Computed values

r²SCAN run on CuMn2NbO6 [R3] finished: Voigt–Reuss–Hill shear modulus = 48.40 GPa, Hill Young's modulus EH = 128.2 GPa, maximum atom-resolved spin moment = 4.215 μB, Poisson's ratio (Hill) = 0.325, polycrystalline longitudinal sound velocity = 5.793 km/s, shear sound speed (polycrystalline) = 2.950 km/s
PET-OMat-S (machine-learned potential) run on tetragonal Fe₆CoPd₂Ni₃ [P4mm] finished: Voigt–Reuss–Hill shear modulus = 72.68 GPa, Hill Young's modulus EH = 187.9 GPa, C11 = 267.3 GPa, C12 = 44.43 GPa, C13 = 133.6 GPa, C33 = 207.1 GPa
PET-OMat-S (machine-learned potential) run on monoclinic Ru₅Co₂Ni₅ [C2/m] finished: Voigt–Reuss–Hill shear modulus = 107.0 GPa, Hill Young's modulus EH = 275.9 GPa, Poisson's ratio (Hill) = 0.289, polycrystalline longitudinal sound velocity = 5.849 km/s, shear sound speed (polycrystalline) = 3.185 km/s, Debye characteristic temperature from elastic data = 461.7 K
r²SCAN run on CdZn3Se2Te2 [Pmm2] finished: Voigt–Reuss–Hill shear modulus = 23.36 GPa, Hill Young's modulus EH = 61.23 GPa, Poisson's ratio (Hill) = 0.311, polycrystalline longitudinal sound velocity = 3.905 km/s, shear sound speed (polycrystalline) = 2.046 km/s
PET-OMat-S (machine-learned potential) run on HfW3C2N2 [R-3m], on the lattice of HfTi3C2N2 finished: Voigt–Reuss–Hill shear modulus = 64.50 GPa, Hill Young's modulus EH = 182.3 GPa, C11 = 516.9 GPa, C12 = 288.0 GPa, C13 = 361.0 GPa, C33 = 340.4 GPa
PET-OMat-S (machine-learned potential) run on Mn4Co3Ni [P4/mmm] finished: Voigt–Reuss–Hill shear modulus = 83.10 GPa, Hill Young's modulus EH = 212.9 GPa, C11 = 236.1 GPa, C12 = 123.6 GPa, C13 = 124.5 GPa, C33 = 241.8 GPa
PET-OMat-S (machine-learned potential) run on tetragonal Fe₂CoPd [I4/mmm] finished: Voigt–Reuss–Hill shear modulus = 48.54 GPa, Hill Young's modulus EH = 130.7 GPa, C11 = 160.6 GPa, C12 = 110.8 GPa, C13 = 142.6 GPa, C33 = 218.5 GPa
MACE-MPA-0 (machine-learned potential) run on orthorhombic Pt₄P₂O₉ [Pnma] (remark: doubtful: the cell is unstable against strain in DFT) finished: Voigt–Reuss–Hill shear modulus = 22.92 GPa, Hill Young's modulus EH = 62.08 GPa, Poisson's ratio (Hill) = 0.354, polycrystalline longitudinal sound velocity = 3.472 km/s, shear sound speed (polycrystalline) = 1.649 km/s, Debye characteristic temperature from elastic data = 235.2 K
r²SCAN run on triclinic HgGaAlSe₃Te [P1] finished: Voigt–Reuss–Hill shear modulus = 19.70 GPa, Hill Young's modulus EH = 49.99 GPa, Poisson's ratio (Hill) = 0.269, polycrystalline longitudinal sound velocity = 3.328 km/s, shear sound speed (polycrystalline) = 1.871 km/s
GGA-PBEsol run on monoclinic BAl₃As₂P₂ [Pm] finished: Voigt–Reuss–Hill shear modulus = 51.36 GPa, Hill Young's modulus EH = 129.2 GPa, Poisson's ratio (Hill) = 0.258, empirical-model Hv = 7.756 GPa, polycrystalline longitudinal sound velocity = 6.901 km/s
MACE-MPA-0 (machine-learned potential) run on cubic Be₄RuGe [F-43m] finished: Voigt–Reuss–Hill shear modulus = 111.0 GPa, Hill Young's modulus EH = 296.5 GPa, C11 = 470.3 GPa, C12 = 215.7 GPa, C44 = 101.3 GPa, Poisson's ratio (Hill) = 0.336
PET-OMat-S (machine-learned potential) run on Ti3NbMn4 [Pmmm] finished: Voigt–Reuss–Hill shear modulus = 63.77 GPa, Hill Young's modulus EH = 170.2 GPa, Poisson's ratio (Hill) = 0.335, polycrystalline longitudinal sound velocity = 6.070 km/s, shear sound speed (polycrystalline) = 3.025 km/s, Debye characteristic temperature from elastic data = 423.4 K
EAM (force field) run on orthorhombic Au₃Cu [Pmmn] finished: Voigt–Reuss–Hill shear modulus = 16.84 GPa, Hill Young's modulus EH = 49.12 GPa, relative total energy (Pm-3m phase taken as zero) = -1.99 meV atom⁻¹, Poisson's ratio (Hill) = 0.459, polycrystalline longitudinal sound velocity = 3.523 km/s, shear sound speed (polycrystalline) = 0.972 km/s
MACE-MPA-0 (machine-learned potential) run on trigonal CoNi₃PtGe [P3m1] finished: Voigt–Reuss–Hill shear modulus = 45.03 GPa, Hill Young's modulus EH = 125.6 GPa, C11 = 308.0 GPa, C12 = 184.0 GPa, C13 = 130.5 GPa, C33 = 285.0 GPa
r²SCAN run on orthorhombic SrPb₂Te₃ [Immm], on the lattice of SrSn2Te3 finished: Voigt–Reuss–Hill shear modulus = 24.67 GPa, Hill Young's modulus EH = 63.11 GPa, Poisson's ratio (Hill) = 0.279, polycrystalline longitudinal sound velocity = 3.366 km/s, shear sound speed (polycrystalline) = 1.864 km/s
r²SCAN run on tetragonal LaGeBi₂ [P4/mmm] finished: Voigt–Reuss–Hill shear modulus = 21.45 GPa, Hill Young's modulus EH = 57.41 GPa, C11 = 83.13 GPa, C12 = 51.28 GPa, C13 = 49.00 GPa, C33 = 70.12 GPa